SevenNet-0 (machine-learned potential) predicts that a niobium-for-tungsten substitution (Nb_W) (site 2 of 2) in WN (P63/mmc, No. 194) (1 in every 16 substituted) has a substitution energy of -1.02 eV.
PBE+D3(BJ) gives a copper-for-cadmium substitution (Cu_Cd) in MgCdZnO3 (Imm2, No. 44) (1 in every 5 substituted) (remark: doubtful: it includes the strain energy of another functional's geometry) a substitution energy of 1.33 eV.
PBE+D3(BJ) predicts that P substituting for Se (site 1 of 3) in TiMoSSe3 (P3m1) (1 in 12) has a substitution energy of 1.66 eV.
DFT-LDA predicts that a germanium-for-indium substitution (Ge_In) in MgIn2TiN4 (P-6m2, No. 187) (1 in every 8 substituted) (remark: doubtful: it includes the strain energy of another functional's geometry) has a substitution energy of -0.33 eV.
DFT (PBE) predicts that a gallium-for-copper substitution (Ga_Cu) in CuTi2S4 (I41/amd, No. 141) (1 in every 4 substituted) has a substitution energy of 0.07 eV.
PET-OMat-S (machine-learned potential) predicts that Ga substituting for Ge (6-fold site) in ZrGe3Si2N8 (Imm2) (1 in 6) has a substitution energy of 0.69 eV.
DFT (PBE) predicts that a scandium-for-bismuth substitution (Sc_Bi) in LuBiAl2O6 (R3, No. 146) (1 in every 4 substituted) has a substitution energy of -5.50 eV.
r2SCAN meta-GGA gives a cadmium-for-indium substitution (Cd_In) in InSb (1 in every 16 substituted) a substitution energy of 0.49 eV.
r2SCAN meta-GGA predicts that Sr substituting for Ba in BaPtSi3 (I4mm) (1 in 5) has a substitution energy of -0.19 eV.
PBE+D3(BJ) gives an iodine-for-selenium substitution (I_Se) in Hf2ZrS5Se (P3m1, No. 156) (1 in every 4 substituted) a substitution energy of 0.20 eV.
r2SCAN+D3(BJ) gives an arsenic-for-sulfur substitution (As_S) (site 7 of 7) in W4S7Se (P3m1, No. 156) (1 in every 21 substituted) a substitution energy of 2.17 eV.
DFT (PBE) gives a bromine-for-sulfur substitution (Br_S) in Zn2SSe (Pmn21, No. 31) (1 in every 8 substituted) (remark: doubtful: it includes the strain energy of another functional's geometry) a substitution energy of 1.68 eV.